crystal; symmetry; case; method; remark; result; measured
3C-SiC; F-43m; -; DFT-PBEsol; -; energy difference ΔE with respect to the P3m1 phase 0.83 meV atom⁻¹; -
SnO; -; sheet, uniaxial strain ε_xx = +1%, x ∥ shortest lattice vector; MS2; -; "strain-induced change in total energy -0.013 meV atom⁻¹; σ_2D (uniaxial, tensile positive) -0.016 N/m"; -
GaB3N2As2; Pmm2; -; rVV10; -; calculated bandgap 0.19 eV; -
TaGeSi; I4mm; -; DFT-PBEsol; -; "DOS within ~0.2 eV of E_F 0.275 states/eV per atom; ⟨v_F⟩ 7.651 10⁵ m/s"; -
Hf3ZrO8; P-4m2; -; r²SCAN+rVV10; doubtful; hole effective mass (harmonic mean over directions) 1.230 m₀; -
ordered HgS0.4Se0.4Te0.2; R3m; -; Stillinger-Weber (force field); without LO-TO splitting; ω_max(Γ) 336 cm⁻¹; -
Ba2AuSbS4; Pmmm; -; DFT-PBEsol; -; cell volume per atom 27.7 Å³ per atom; -
SrNbSbS6; P312; uniaxial strain ε = +1.5% along [0001]; DFT-PBEsol; -; cell volume per atom 25.0 Å³ per atom; -
ordered CdSe0.375Te0.625; Pm; -3.6% strain along [010], no Poisson relaxation; HSE03; -; calculated minimum direct energy gap 0.871 eV; -
B6P5As; Cm; -; PET-OMAD-S (machine-learned potential); -; ΔE_f -0.36 eV atom⁻¹; -
cubic spinel ZnIn2O4; -; uniaxial strain ε = -2% along [110]; DFT-PBEsol; -; "ρ 6.739 g/cc; average nearest-neighbor distance 2.060 Å; distance from oxygen to the closest atom in its first coordination shell 2.010 Å; longest O bond length in the first coordination shell 2.190 Å; average Poisson strain 0.638 %"; -
hexagonal BN; -; uniaxial strain ε = +1% along [0001]; DFT (LDA); doubtful; hole effective mass (harmonic mean over directions) 0.940 m₀; -
RhCo; R-3m; at 3 GPa; DFT-PBE; -; "DOS within ~0.2 eV of E_F 1.492 states/eV per atom; ⟨v_F⟩ 3.637 10⁵ m/s; spin polarization near the Fermi level -17.81 %; maximum site-projected spin moment 1.776 μB"; -
Pd3Cd3Bi2; Pm; -; PET-OMAD-S (machine-learned potential); without LO-TO splitting; ω_max(Γ) 169 cm⁻¹; -
ordered Ge0.75Si0.25; P63mc; sheared by +3% between the [0001] and [1-100] axes; GFN1-xTB (tight binding); -; lowest Γ-point phonon frequency excluding acoustic modes (imaginary reported as negative) 43.66 cm⁻¹; -
BAl3P2As2; Pmm2; -; DFT-PBE; -; ΔE_f -0.30 eV atom⁻¹; -
CuInO2; P4mm; -; DFT (r2SCAN); -; "DOS within ~0.2 eV of E_F 0.344 states/eV per atom; ⟨v_F⟩ 5.097 10⁵ m/s"; -
AlNbAs2Br2; P2/m; -; r²SCAN+D3(BJ); -; DOS within ~0.2 eV of E_F 0.452 states/eV per atom; -
Ti4In2CN; P-3m1; uniaxial strain ε = -3% along [11-20]; MACE-MPA-0 (machine-learned potential); -; "strain-induced change in total energy 9.676 meV atom⁻¹; longitudinal stress in uniaxial tension (+) or compression (−) -7.040 GPa"; -
ordered InP0.5Sb0.5; R-3m; -; DFT (LDA); -; ΔE_f -0.02 eV atom⁻¹; -
NaLaZr2O6; P4/mmm; -; DFT-PBE; doubtful; hole effective mass (harmonic mean over directions) 1.723 m₀; -
Ti2TaVS8; Cmm2; -; DFT-PBE; -; magnetic moment per atom 0.12 μB/atom; -
AlBN2; Pmc21; +3% uniaxial strain along [100]; DFT-PBEsol; -; "strain-induced change in total energy 9.496 meV atom⁻¹; longitudinal stress in uniaxial tension (+) or compression (−) 12.42 GPa"; -
rock-salt LiCl; -; uniaxial strain ε = -0.8% along [001]; GW (G0W0@PBE); -; calculated minimum direct energy gap 9.090 eV; unstrained LiCl (NaCl structure, Fm-3m): band gap 9.5 eV (approximate value)